Computed values

At the TASK level, a near-interface O vacancy in a-Al2O3/β-Ga2O3(-201) (3.3 Å into the β-Ga2O3 from interface 1, at a site bonded to 3 Ga) (remark: one site in one model; the same calculation in HSE06 missed its lab check) shows an ε(+2/0) − E_VBM(β-Ga2O3) of 2.32 eV.